DFT results

We ran r2SCAN molecular dynamics on the recoil ejection of SiH3 from the surface of initially bare Si(111), with adatoms and rest atoms (2×2), then modified (added H: 15.6 per nm²) (SiH3 group with 1 Si–Si back-bond and its Si at 0.73 Å below the outermost atom, launched as a whole with 3.928 eV along the outward normal, 1.54 nm² surface cell, T = 0 K, single trajectory) and found that its maximum restoring force on SiH3 is 2.10 eV/Å, its vertical displacement of SiH3 at maximum force is 0.76 Å, its polar emission angle of SiH3 on clearing the surface is 12 °, its E_∥ of SiH3 as it clears the surface is 0.01 eV, its internal kinetic energy E_kin,int of SiH3 on clearing the surface is 0.00 eV and its slab KE as the SiH3 fragment clears the surface is 0.22 eV.